LC-ωPBE + transition-state theory with a kT/h prefactor run on a Ga dangling bond (backed by two As and one O) near the interface of Al2O3 on cation-terminated In0.5Ga0.5As(001), 0.5 Å into the In0.5Ga0.5As from interface 1, the upper cation-terminated (001) face of In0.5Ga0.5As against Al2O3, total charge 0, reaction: among the atoms of Ga• + NH3, a step that breaks N-H and forms Ga-H and Al-O (remark: one path at one site in one model; a more direct path may be much lower; an end point may not be fully relaxed; not checked against measurements) finished: log₁₀ of the forward reaction rate (s⁻¹) including zero-point energy at 125 °C = -7.0, log₁₀ of the forward reaction rate (s⁻¹) including zero-point energy at 400 °C = 1.3
r2SCAN + transition-state theory with a kT/h prefactor run on O vacancy near the (11-20)-oriented 4H-SiC/SiO2 interface, 0.0 Å into the amorphous SiO2 from interface 1, total charge +1, reaction: Si-H-Si → Si-Si + H on a nearby anion (remark: one path at one site in one model; not checked against measurements) finished: log₁₀ of the forward reaction rate (s⁻¹) including zero-point energy at 125 °C = -8.1, log₁₀ of the forward reaction rate (s⁻¹) including zero-point energy at 400 °C = 0.7, log10 of the backward rate constant in s⁻¹, including ZPE correction, at 125 °C = -6.5, log10 of the backward rate constant in s⁻¹, including ZPE correction, at 400 °C = 1.6
r2SCAN + transition-state theory with a kT/h prefactor run on near-interface Si dangling bond with Si-Ge, Si-O and Si-Si back bonds in the stack of SiO2 on Si0.5Ge0.5(001) biaxially strained to match Si, 0.7 Å into the Si0.5Ge0.5 from interface 2, total charge 0, reaction: Si-H → H in one of that atom's back bonds (remark: one path at one site in one model; the same calculation in HSE06 missed its lab check) finished: log₁₀ of the forward reaction rate (s⁻¹) including zero-point energy at 125 °C = -9.6, log₁₀ of the forward reaction rate (s⁻¹) including zero-point energy at 400 °C = -0.2
HSE06 + transition-state theory with a kT/h prefactor run on a Si dangling bond (backed by two O and one Si) near the interface of SiO2 on Si(110), 1.4 Å into the amorphous SiO2 from interface 1, total charge 0, reaction: Si-H + HCl → Si-Cl + H2 (remark: one path at one site in one model; not checked against measurements) finished: log₁₀ of the forward reaction rate (s⁻¹) including zero-point energy at 125 °C = -3.2, log₁₀ of the forward reaction rate (s⁻¹) including zero-point energy at 400 °C = 3.6
HSE06 + transition-state theory with a kT/h prefactor run on regular O site near the HfO2/Si(001) interface, 1.2 Å into the amorphous HfO2 from interface 2, the lower (001) face of Si against HfO2, total charge +1, reaction: H in a bond of the channel → H on the interface's O (remark: one path at one site in one model; the reactants have a lower arrangement; not checked against measurements) finished: log₁₀ of the forward reaction rate (s⁻¹) including zero-point energy at 125 °C = -0.3, log₁₀ of the forward reaction rate (s⁻¹) including zero-point energy at 400 °C = 5.3